Calculations on aqueous Si-Br hydrolysis on post-halogen-etch Si (Si(SiH<sub>3</sub>)<sub>3</sub>-Br cluster) with H<sub>3</sub>O⁺ as the acid (4 added explicit waters, c(etchant) = 1 mol/L, along the associative path) with r2SCAN-D4/SMD//B3LYP-D4 (remark: this method missed its lab check; rough, as its top isn't a saddle; probably too high, as the hydronium must stay beside the bond) yield a free energy of activation ΔG<sub>act</sub> (25 °C, max. rise from reactants or any prior minimum) of 53.4 kJ/mol and a decadic logarithm of the Eyring–Polanyi rate per bond in s⁻¹ at 25 °C with etchant at 1 mol dm⁻³ of 3.4. With ωB97M-V/SMD//B3LYP-D4, we obtain for Si–O bond cleavage in SiF<sub>3</sub>-OSi(OH)<sub>3</sub> (a cluster model of SiO<sub>2</sub>) by F⁻ in aqueous solution (1 further explicit water, etchant at 1 mol/L, associative path) (remark: this method missed its lab check; with so few waters the barrier may be far off) a free energy of activation ΔG<sub>act</sub> (25 °C, max. rise from reactants or any prior minimum) of 70.4 kJ/mol and a decadic logarithm of the Eyring–Polanyi rate per bond in s⁻¹ at 25 °C with etchant at 1 mol dm⁻³ of 0.5. Calculations on the aqueous cleavage of the B-O bond of BF<sub>2</sub>-OSi(OH)<sub>3</sub> (a cluster model of borosilicate glass) by OH⁻ with N(CH<sub>3</sub>)<sub>4</sub>⁺ (3 extra explicit H2O, [preassociated etchant] = 1 M, associative mechanism) with ωB97M-V/C-PCM//B3LYP-D4 (remark: this method missed its lab check) yield a free energy of activation ΔG<sub>act</sub> (25 °C, max. rise from reactants or any prior minimum) of 124.1 kJ/mol and a log10 of the Eyring rate constant per bond (s⁻¹) at 25 °C and 1 M preassociated etchant of -8.9. With DLPNO-CCSD(T)/CBS//B3LYP-D4 plus ωB97M-V/SMD solvation, we obtain for Si-N bond breaking by H2O (aqueous, Si3N4 cluster model Si(NH<sub>2</sub>)<sub>2</sub>(OH)-NHSiH<sub>3</sub>) (A-type (associative) path, +1 explicit H2O, neat water) (remark: this method missed its lab check; ωB97M-V's Si-N barriers are far below those from measured etch rates) a free energy of activation ΔG<sub>act</sub> (25 °C, max. rise from reactants or any prior minimum) of 82.9 kJ/mol and a log10 of the pseudo-first-order Eyring rate constant per bond in s⁻¹ at 25 °C in pure water of -1.7. Calculations on ring opening of SiH<sub>2</sub>(SiH<sub>2</sub>)<sub>5</sub> at the SiH<sub>2</sub>-SiH<sub>2</sub> Si-Si bond by aqueous F⁻, a cluster model of amorphous silicon (3 added explicit waters, c(etchant) = 1 mol/L, along the associative path) with LC-ωPBE-D3(BJ)/SMD//B3LYP-D4 (remark: this method missed its lab check) yield a free energy of activation ΔG<sub>act</sub> (25 °C, max. rise from reactants or any prior minimum) of 116.0 kJ/mol and a decadic logarithm of the Eyring–Polanyi rate per bond in s⁻¹ at 25 °C with etchant at 1 mol dm⁻³ of -7.5. With PBE0-D3(BJ)/SMD//B3LYP-D4, we obtain for the aqueous oxidation of the Si-P bond of SiH2(OH)-PH2 (a cluster model of phosphorus-doped silicon) by peracetic acid with HF (3 further explicit waters, etchant at 1 mol/L, its parts already together, a second alternative to the lowest path found, multistep oxidation) (remark: this method missed its lab check; the vibrations don't confirm a saddle) a free energy of activation ΔG<sub>act</sub> (25 °C, max. rise from reactants or any prior minimum) of 76.4 kJ/mol. With r2SCAN-D4/SMD//B3LYP-D4, we obtain for Ge–Ge oxidation by H<sub>2</sub>SO<sub>5</sub>(aq) in the GeH<sub>2</sub>(OH)-GeH<sub>3</sub> cluster model of Ge (1 mol dm⁻³ preassociated etchant, 3 further water molecules treated explicitly, oxidation in more than one elementary step) (remark: this method missed its lab check; B3LYP-D4 and ωB97M-V disagree, so the saddle may be misplaced; ωB97M-V's barriers for Ge and SiGe are far above those from measured etch rates) a free energy of activation ΔG<sub>act</sub> (25 °C, max. rise from reactants or any prior minimum) of 59.1 kJ/mol and a log10 of the Eyring rate constant per bond (s⁻¹) at 25 °C and 1 M preassociated etchant of 2.4. With r2SCAN-D4/SMD//B3LYP-D4, we obtain for the aqueous oxidation of the Si-H bond of Si(SiH3)3-H (a cluster model of silicon) by HO2⁻ (4 further explicit waters, etchant at 1 mol/L, multistep oxidation) (remark: this method missed its lab check) a free energy of activation ΔG<sub>act</sub> (25 °C, max. rise from reactants or any prior minimum) of 51.6 kJ/mol and a decadic logarithm of the Eyring–Polanyi rate per bond in s⁻¹ at 25 °C with etchant at 1 mol dm⁻³ of 3.8. With r2SCAN-D4/SMD//B3LYP-D4, we obtain for Si-N bond breaking by H2O (aqueous, Si3N4 cluster model Si(NH<sub>2</sub>)<sub>3</sub>-NH<sub>2</sub>) (microsolvated by 6 additional waters, in pure water, associative channel) (remark: this method missed its lab check; ωB97M-V's Si-N barriers are far below those from measured etch rates) a free energy of activation ΔG<sub>act</sub> (25 °C, max. rise from reactants or any prior minimum) of 56.8 kJ/mol and a log10 of the pseudo-first-order Eyring rate constant per bond in s⁻¹ at 25 °C in pure water of 2.8. Calculations on the reaction of F⁻ with the Si(SiH<sub>3</sub>)<sub>3</sub>–Br cluster model of halogen-etched Si that breaks the Si–Br bond in water (3 added explicit waters, c(etchant) = 1 mol/L, along the associative path) with LC-ωPBE-D3(BJ)/SMD//B3LYP-D4 (remark: this method missed its lab check; rough, as its top isn't a saddle) yield a free energy of activation ΔG<sub>act</sub> (25 °C, max. rise from reactants or any prior minimum) of 38.6 kJ/mol and a decadic logarithm of the Eyring–Polanyi rate per bond in s⁻¹ at 25 °C with etchant at 1 mol dm⁻³ of 6.0. With PBE0-D3(BJ)/SMD//B3LYP-D4, we obtain for the cleavage of the Al–Sb bond by H<sub>3</sub>PO<sub>4</sub> in water for the Al(OH)<sub>2</sub>(H<sub>2</sub>O)-SbH<sub>2</sub> cluster model of AlSb (with 3 more explicit water molecules and 1 mol dm⁻³ etchant, entering group attaches to the metal first, not the most favourable route found) (remark: this method missed its lab check; the metal has fewer neighbors than in many solids, so may react far more easily than its film; the metal may hold too few waters; ωB97M-V's barriers on metals are below measured ones) a free energy of activation ΔG<sub>act</sub> (25 °C, max. rise from reactants or any prior minimum) of 53.4 kJ/mol. With ωB97M-V/SMD//B3LYP-D4, we obtain for the cleavage of the Si–O bond by H<sub>3</sub>PO<sub>4</sub> in water for the Si(OH)<sub>3</sub>-OSi(OH)<sub>3</sub> cluster model of SiO<sub>2</sub> (6 additional explicit water molecules, 1 M etchant, associative pathway, not the lowest path found) (remark: this method missed its lab check) a free energy of activation ΔG<sub>act</sub> (25 °C, max. rise from reactants or any prior minimum) of 72.3 kJ/mol.